Simulation summary

We ran r²SCAN on Ce$_{6}$Ru$_{2}$Hg (C2/m, monoclinic) and found that its ħω_p is 1.30 eV, its rms band velocity at the Fermi level is 1.03 ×10⁵ m/s, its λ × ρ$_{0}$ is 33.6 ×10⁻¹⁶ Ω m², its minimum plasma energy ħω_p is 1.24 eV, its largest principal plasma frequency is 1.37 eV and its ρ$_{0λ}$ along the best axis is 29.6 ×10⁻¹⁶ Ω m².

When AgNiTiS$_{3}$ (P2$_{1}$/m, monoclinic) is calculated with r²SCAN, the ħω_p is 1.64 eV, the rms band velocity at the Fermi level is 2.06 ×10⁵ m/s, the λ × ρ$_{0}$ is 42.2 ×10⁻¹⁶ Ω m², the minimum plasma energy ħω_p is 0.96 eV, the largest principal plasma frequency is 2.37 eV and the ρ$_{0λ}$ along the best axis is 22.5 ×10⁻¹⁶ Ω m².

When Ca$_{2}$Ag$_{3}$Zn$_{4}$Al (P$\bar{4}$m2, tetragonal) is calculated with r²SCAN, the ħω_p is 5.56 eV, the rms band velocity at the Fermi level is 7.04 ×10⁵ m/s, the λ × ρ$_{0}$ is 12.2 ×10⁻¹⁶ Ω m², the minimum plasma energy ħω_p is 3.95 eV, the largest principal plasma frequency is 6.21 eV and the ρ$_{0λ}$ along the best axis is 10.0 ×10⁻¹⁶ Ω m².

We ran r2SCAN+rVV10 on Y2PI2 (P-3m1) and found that its ħω_p is 3.11 eV, its rms band velocity at the Fermi level is 6.40 ×10⁵ m/s, its λ × ρ$_{0}$ is 32.9 ×10⁻¹⁶ Ω m², its minimum plasma energy ħω_p is 0.60 eV, its largest principal plasma frequency is 3.79 eV and its ρ$_{0λ}$ along the best axis is 22.2 ×10⁻¹⁶ Ω m².

We ran r2SCAN+rVV10 on Ta$_{3}$MoSeS$_{7}$ (R3m, rhombohedral) and found that its ħω_p is 2.11 eV, its rms band velocity at the Fermi level is 2.64 ×10⁵ m/s, its λ × ρ$_{0}$ is 32.5 ×10⁻¹⁶ Ω m², its minimum plasma energy ħω_p is 0.42 eV, its largest principal plasma frequency is 2.56 eV and its ρ$_{0λ}$ along the best axis is 22.1 ×10⁻¹⁶ Ω m².

When Ca3AgAu4 (P4/mmm) is calculated with r²SCAN, the ħω_p is 5.27 eV, the rms band velocity at the Fermi level is 7.80 ×10⁵ m/s, the λ × ρ$_{0}$ is 14.6 ×10⁻¹⁶ Ω m², the minimum plasma energy ħω_p is 5.21 eV, the largest principal plasma frequency is 5.41 eV and the ρ$_{0λ}$ along the best axis is 13.6 ×10⁻¹⁶ Ω m².

When Sr$_{3}$Zn$_{3}$Ga$_{8}$ (C2/m, monoclinic) is calculated with r²SCAN, the ħω_p is 4.44 eV, the rms band velocity at the Fermi level is 6.65 ×10⁵ m/s, the λ × ρ$_{0}$ is 17.9 ×10⁻¹⁶ Ω m², the minimum plasma energy ħω_p is 3.62 eV, the largest principal plasma frequency is 5.00 eV and the ρ$_{0λ}$ along the best axis is 14.3 ×10⁻¹⁶ Ω m².

We ran r²SCAN on AlB2-type BaGa$_{2}$ and found that its ħω_p is 2.97 eV, its rms band velocity at the Fermi level is 3.98 ×10⁵ m/s, its λ × ρ$_{0}$ is 26.0 ×10⁻¹⁶ Ω m², its minimum plasma energy ħω_p is 1.72 eV, its largest principal plasma frequency is 3.43 eV and its ρ$_{0λ}$ along the best axis is 19.8 ×10⁻¹⁶ Ω m².

We ran r²SCAN on CaScSi2 (Amm2) and found that its ħω_p is 3.19 eV, its rms band velocity at the Fermi level is 3.77 ×10⁵ m/s, its λ × ρ$_{0}$ is 19.5 ×10⁻¹⁶ Ω m², its minimum plasma energy ħω_p is 1.45 eV, its largest principal plasma frequency is 4.68 eV and its ρ$_{0λ}$ along the best axis is 9.33 ×10⁻¹⁶ Ω m².

We ran r²SCAN on YCoBN (P4/nmm, tetragonal) and found that its ħω_p is 2.47 eV, its rms band velocity at the Fermi level is 3.28 ×10⁵ m/s, its λ × ρ$_{0}$ is 30.7 ×10⁻¹⁶ Ω m², its minimum plasma energy ħω_p is 2.41 eV, its largest principal plasma frequency is 2.50 eV and its ρ$_{0λ}$ along the best axis is 27.6 ×10⁻¹⁶ Ω m².

We ran r2SCAN+rVV10 on La5Se5S2 (C2/m) and found that its ħω_p is 1.77 eV, its rms band velocity at the Fermi level is 4.67 ×10⁵ m/s, its λ × ρ$_{0}$ is 74.7 ×10⁻¹⁶ Ω m², its minimum plasma energy ħω_p is 0.92 eV, its largest principal plasma frequency is 2.59 eV and its ρ$_{0λ}$ along the best axis is 36.4 ×10⁻¹⁶ Ω m².

When Mg$_{5}$Pt$_{6}$Ge (Cmmm, orthorhombic) is calculated with r²SCAN, the ħω_p is 5.99 eV, the rms band velocity at the Fermi level is 9.86 ×10⁵ m/s, the λ × ρ$_{0}$ is 14.3 ×10⁻¹⁶ Ω m², the minimum plasma energy ħω_p is 4.93 eV, the largest principal plasma frequency is 7.29 eV and the ρ$_{0λ}$ along the best axis is 9.29 ×10⁻¹⁶ Ω m².